DFT results

When the reaction in which HF, acting with H<sub>3</sub>PO<sub>4</sub>, splits the Si–O bond of Si(CH<sub>3</sub>)(OH)<sub>2</sub>–OSiH<sub>3</sub> (a cluster model of a low-dielectric-constant organosilicate) in water (explicit solvation by 3 extra waters, 1 molar etchant in preassociated form, associative channel) is calculated with ωB97M-V/C-PCM//B3LYP-D4 (remark: this method missed its lab check; the change with temperature is unreliable), the lg(k/s⁻¹) per bond from Eyring theory at 80 °C and c(preassociated etchant) = 1 mol/L is -1.4 and the lg(k/s⁻¹) per bond from Eyring theory at 160 °C and c(preassociated etchant) = 1 mol/L is -0.9.